formula & system & method & remark & result \\
\hline
Si (elemental silicon) & ($\mathrm{Ag_{Si}}$–$\mathrm{H_{i}}$) defect complex, charge -1, spin 1/2, about Cs symmetry, nucleus: Si with 4 Si at 2.35 to 2.36 Å, 3.8 Å from the atom with the most spin, mean of 2 alike, the lower in axial coupling's size of 2 such & HSE06 hybrid DFT & not fully relaxed & spin density integrated over the atom's Voronoi cell 0.015 electrons; atomic s spin population ρ$_s$ (PAW sphere) 0.001 electrons; l = 1 component of the spin population in the atom's PAW sphere 0.005 electrons \\
4H-carborundum & ($\mathrm{F_{C}}$–$\mathrm{N_{i}}$) defect complex, 4H polytype, charge +1, spin 1/2, on the hexagonal site of C, about Cs symmetry, nucleus: Si with 3 C at 1.85 to 1.89 Å and 1 N at 1.86 Å, 1.86 Å from the atom with the most spin, mean of 2 alike & HSE06 hybrid DFT & a lower, rearranged state exists & spin density integrated over the atom's Voronoi cell -0.004 electrons; l = 1 component of the spin population in the atom's PAW sphere -0.006 electrons; N$_d$↑ − N$_d$↓ in the atom's PAW sphere 0.002 electrons \\